Calculated properties

CGe3Pb4 (P-4m2, #115), +1.5% biaxial strain in the (001) plane by MACE-MPA-0 (machine-learned potential) -> volume 28.4 Å³/atom
As5Mo6P (P-62m, #189) by SCAN+rVV10 -> volume 15.5 Å³/atom